Computed values

* CoNb2C2 (I4/mmm): DFT-r2SCAN (remark: the magnetic order is undecided) energy of the lowest non-ferromagnetic order relative to the ferromagnetic state -2 meV per magnetic atom
* CuInO5As (P-1): r2SCAN+rVV10 (remark: the magnetic order is undecided) energy of the lowest non-ferromagnetic order relative to the ferromagnetic state -1 meV per magnetic atom
* MnGeSi2N5 (P21/m): DFT-r2SCAN energy of the lowest non-ferromagnetic order relative to the ferromagnetic state -119 meV per magnetic atom
* AlIr4Fe2Mg (P4/mmm): DFT-r2SCAN energy of the lowest non-ferromagnetic order relative to the ferromagnetic state 164 meV per magnetic atom